DFT results

Ag6 Bi1 In2 Sb1 in No. 187 | r²SCAN | V/N 23.0 Å³ per atom
C20 F18 N4 in No. 2 | r2SCAN+D3(BJ) (remark: doubtful) | average electron effective mass 2.67 mₑ